{"formula": "Mg2ZnAs2", "sg": "P3m1, No. 156", "xc": "HISS", "band gap calculated with HISS [eV]": 1.42, "calculated difference between the lowest direct and fundamental band gaps (E_dir − Eg) in HISS [eV]": 0.35}
{"formula": "chalcopyrite zinc silicon diarsenide", "observed": "band gap 1.7 eV (chalcopyrite, 298 K)", "xc": "HISS", "band gap calculated with HISS [eV]": 2.03, "calculated difference between the lowest direct and fundamental band gaps (E_dir − Eg) in HISS [eV]": 0.00}
{"formula": "CuZn2AlTe4", "sg": "I-42m, No. 121", "xc": "HISS", "band gap calculated with HISS [eV]": 2.60, "calculated difference between the lowest direct and fundamental band gaps (E_dir − Eg) in HISS [eV]": 0.00}
{"formula": "MgCd2S3", "sg": "Imm2, No. 44", "xc": "HISS", "band gap calculated with HISS [eV]": 3.30, "calculated difference between the lowest direct and fundamental band gaps (E_dir − Eg) in HISS [eV]": 0.00}
{"formula": "Cu2BeGeTe4", "sg": "I-4, No. 82", "xc": "HISS", "band gap calculated with HISS [eV]": 0.94, "calculated difference between the lowest direct and fundamental band gaps (E_dir − Eg) in HISS [eV]": 0.38}
{"formula": "anhydrite II (anhydrous calcium sulfate)", "xc": "HISS", "band gap calculated with HISS [eV]": 9.22, "calculated difference between the lowest direct and fundamental band gaps (E_dir − Eg) in HISS [eV]": 0.52}
{"formula": "Pb2UO2(PO4)2", "sg": "P-1, No. 2", "xc": "HISS", "band gap calculated with HISS [eV]": 4.49, "calculated difference between the lowest direct and fundamental band gaps (E_dir − Eg) in HISS [eV]": 0.00}
{"formula": "Th2AsON", "sg": "P3m1, No. 156", "xc": "HISS", "band gap calculated with HISS [eV]": 1.76, "calculated difference between the lowest direct and fundamental band gaps (E_dir − Eg) in HISS [eV]": 0.21}
{"formula": "Sr3Ga3N5", "sg": "P-1, No. 2", "xc": "HISS", "band gap calculated with HISS [eV]": 3.21, "calculated difference between the lowest direct and fundamental band gaps (E_dir − Eg) in HISS [eV]": 0.00}
{"formula": "MgHg2Se3", "sg": "Imm2, No. 44", "xc": "HISS", "band gap calculated with HISS [eV]": 1.31, "calculated difference between the lowest direct and fundamental band gaps (E_dir − Eg) in HISS [eV]": 0.00}
{"formula": "GaSnS3", "sg": "P-31m", "xc": "HISS", "band gap calculated with HISS [eV]": 0.97, "calculated difference between the lowest direct and fundamental band gaps (E_dir − Eg) in HISS [eV]": 0.87}
{"formula": "wurtz-stannite CZSiS", "observed": "optical gap 3.25 eV (orthorhombic wurtz-stannite, optical band edge)", "xc": "HISS", "band gap calculated with HISS [eV]": 3.24, "calculated difference between the lowest direct and fundamental band gaps (E_dir − Eg) in HISS [eV]": 0.00}
{"formula": "Cd4Se3S", "sg": "R3m, No. 160", "xc": "HISS", "band gap calculated with HISS [eV]": 1.91, "calculated difference between the lowest direct and fundamental band gaps (E_dir − Eg) in HISS [eV]": 0.00}
{"formula": "Ga2SiTe", "sg": "I-42d, No. 122", "xc": "HISS", "band gap calculated with HISS [eV]": 1.64, "calculated difference between the lowest direct and fundamental band gaps (E_dir − Eg) in HISS [eV]": 0.12}
{"formula": "stannite Cu2ZnSiTe4", "sg": "I-42m, No. 121", "observed": "band gap 1.47 eV (stannite, 300 K, direct)", "xc": "HISS", "band gap calculated with HISS [eV]": 1.31, "calculated difference between the lowest direct and fundamental band gaps (E_dir − Eg) in HISS [eV]": 0.13}
{"formula": "CuCd2GaTe4", "sg": "I-42m", "xc": "HISS", "band gap calculated with HISS [eV]": 1.68, "calculated difference between the lowest direct and fundamental band gaps (E_dir − Eg) in HISS [eV]": 0.00}